Computed values

GGA-PBEsol run on dicalcium nitride (Ca₂N) (R-3m, #166) finished: DOS within ~0.4 eV of EF = 0.305 states/eV per atom
revTPSS run on IrCo₂Ni₂Al₅ intermetallic (R3m, #160) finished: DOS within ~0.4 eV of EF = 0.405 states/eV per atom, degree of spin polarisation around EF = -7.97 %, maximum atom-resolved spin moment = 0.885 Bohr magnetons
GGA-PBEsol run on lithium gallium aluminum germanide Li₂Ga₂AlGe (P1, #1) finished: DOS within ~0.4 eV of EF = 0.260 states/eV per atom
r²SCAN run on barium tantalum titanium oxide Ba₃TaTi₂O₉ (Cmmm, #65), neutral vacancy on the Ti sublattice, supercell of 30 atoms finished: DOS within ~0.4 eV of EF = 0.358 states/eV per atom
GGA-PBEsol run on Ru₂RhCoAl₄ intermetallic (Cmmm, #65) finished: DOS within ~0.4 eV of EF = 0.489 states/eV per atom
GGA-PBEsol run on tantalum vanadium selenide TaVSe₈ (P422, #89) finished: DOS within ~0.4 eV of EF = 0.308 states/eV per atom
WC run on TaNb₂Al₉ intermetallic (Immm, #71) finished: DOS within ~0.4 eV of EF = 0.179 states/eV per atom
r²SCAN run on Ta2Nb3N5 (P-6m2) finished: DOS within ~0.4 eV of EF = 0.074 states/eV per atom
r2SCAN+rVV10 run on Cu6AlSn (Pmm2) finished: DOS within ~0.4 eV of EF = 0.278 states/eV per atom
AM05 run on iridium platinum oxide IrPtO₄ (P-3m1, #164), at a (0001) biaxial strain of -1.6% finished: DOS within ~0.4 eV of EF = 0.383 states/eV per atom
GGA-PBE run on Nb₆C₅N (P-31m, #162) finished: DOS within ~0.4 eV of EF = 0.436 states/eV per atom, mixing energy relative to NbN and NbC in the P63/mmc structure = -11.02 meV/atom
GGA-PBEsol run on PtInGa intermetallic (F-43m, #216), Ni-for-Pt substitution, 1 in every 8 substituted finished: DOS within ~0.4 eV of EF = 0.424 states/eV per atom
LAK run on Hf2Ti2C3N (R3m) finished: DOS within ~0.4 eV of EF = 0.168 states/eV per atom
r²SCAN run on zirconium ruthenium phosphide (ZrRuP) (Pnma, #62) finished: DOS within ~0.4 eV of EF = 0.510 states/eV per atom
PBE+D3(BJ) run on tungsten molybdenum rhenium sulfide W₂MoReS₈ (Pmm2, #25), neutral interstitial Mo, supercell of 24 atoms finished: DOS within ~0.4 eV of EF = 0.309 states/eV per atom
r²SCAN run on AgCuIn₄ intermetallic (I422, #97) finished: DOS within ~0.4 eV of EF = 0.383 states/eV per atom
r2SCAN+D3(BJ)+SOC run on vanadium tantalum carbide VTaC₂ (P4/mmm, #123), neutral vanadium antisite on the Ta site, supercell of 32 atoms finished: DOS within ~0.4 eV of EF = 0.474 states/eV per atom
GGA-PBEsol run on Be₁₂Ti intermetallic (C2/m, #12) finished: DOS within ~0.4 eV of EF = 0.214 states/eV per atom
DFT-LDA run on Hf2TaNb2N5 (Imm2) finished: DOS within ~0.4 eV of EF = 0.362 states/eV per atom
GGA-PBE run on SbNbS₄ (P-6m2, #187), P-for-S substitution (next to 3 Sb), 1 in every 16 substituted finished: DOS within ~0.4 eV of EF = 0.526 states/eV per atom
DFT-LDA run on ordered WGe₀.₂₅Si₁.₇₅ (Amm2, #38), neutral vacancy on the Si sublattice (site 3 of 5), supercell of 24 atoms finished: DOS within ~0.4 eV of EF = 0.339 states/eV per atom
r²SCAN run on palladium platinum telluride PdPtTe₂ (Pmmm, #47), Ag-for-Pd substitution, 25% Ag-doped finished: DOS within ~0.4 eV of EF = 0.232 states/eV per atom
r2SCAN+rVV10 run on ordered TaW₀.₅Mo₀.₅P₂ (Cm, #8), As-for-P substitution (next to 2 Mo and 4 Ta), 25% As-doped finished: DOS within ~0.4 eV of EF = 0.408 states/eV per atom
GGA-PBEsol run on ordered Hf₀.₂₅Zr₀.₂₅Ti₀.₅N (Pmm2, #25) finished: DOS within ~0.4 eV of EF = 0.284 states/eV per atom
GGA-PBEsol run on SbNbTe₄ (P2/m, #10), Re-for-Nb substitution, 1 in every 4 substituted finished: DOS within ~0.4 eV of EF = 0.512 states/eV per atom
DFT-LDA run on ordered Sn₀.₅Si₂.₅C (Cm, #8) finished: DOS within ~0.4 eV of EF = 0.232 states/eV per atom
GGA-PBEsol run on CoNi₂Al₃ intermetallic (P-3m1, #164) finished: DOS within ~0.4 eV of EF = 0.580 states/eV per atom
rev-vdW-DF2 run on δ-AuSn (P63/mmc) finished: DOS within ~0.4 eV of EF = 0.333 states/eV per atom
DFT-LDA run on VAlBi (P3112) finished: DOS within ~0.4 eV of EF = 0.636 states/eV per atom, degree of spin polarisation around EF = 9.44 %, maximum atom-resolved spin moment = 0.547 Bohr magnetons
GGA-PBEsol run on CoNi3Si8 (Cmmm), Ge substituting for Si (next to 2 Co, 2 Ni and 6 Si), 6.25% Ge finished: DOS within ~0.4 eV of EF = 0.217 states/eV per atom
r²SCAN run on ordered Sn₀.₀₆₂₅Ge₀.₉₃₇₅ (Cm, #8), B-for-Ge substitution (site 9 of 15), 1 in every 30 substituted finished: DOS within ~0.4 eV of EF = 0.089 states/eV per atom
SCAN run on tin germanide SnGe₂ (P3m1, #156) finished: DOS within ~0.4 eV of EF = 0.085 states/eV per atom